1. delta′-strontium metasilicate, (10-2) face: DFT (r2SCAN) surface energy 0.88 J/m²
2. CsLiS4Y2 in #63: r2SCAN+rVV10 density 3.78 g/cm³, cohesive energy 5.07 eV/atom
3. AlHf4N3 in P63/mmc: DFT (r2SCAN) shear modulus 134 GPa, Young's modulus 330 GPa
4. HgBeS2 in I-42d: hybrid DFT (HSE06) calculated least direct gap 2.49 eV
5. CoSn in P213: DFT (PBEsol) energy of formation 0.00 eV per atom [experimental value: CoSn (P6/mmm): formation enthalpy = -7 kcal/mol (298 K)]
6. Ta2MnFe3 in P63/mmc: DFT (PBEsol) density 12.98 g/cm³, energy above competing phases -1 meV/atom, states at Fermi level 1.28 per eV per atom
7. AgF6KNi2 in #123: r2SCAN+U largest atomic moment 1.72 μB, magnetisation 0.00 T, lead of parallel spins over the best other order -77 meV per magnetic atom
8. VOF2 (vanadium oxydifluoride) in #108: hybrid DFT (HSE06) largest atomic moment 0.72 μB, magnetisation 0.00 T, lead of parallel spins over the best other order -11 meV per magnetic atom
9. Ga4Hf2Ti3 in #14: DFT (r2SCAN) (remark: the magnetic order is undecided) largest atomic moment 0.90 μB, magnetisation 0.00 T, size of the spin polarisation at Fermi level 0.00 %, lead of parallel spins over the best other order -7 meV per magnetic atom
10. Bi2Pb5S8 in #164: r2SCAN+rVV10 energy of formation -0.58 eV per atom
11. La3Au3Bi4 in I-43d, (110) surface: DFT (r2SCAN) surface energy 0.87 J/m²
12. SrAl4O7 (strontium dialuminate) in #15: diffusion Monte Carlo on cohesion (with LDA's fixed nodes, against r2SCAN) correction by diffusion Monte Carlo to the cohesive energy 0.02 eV per atom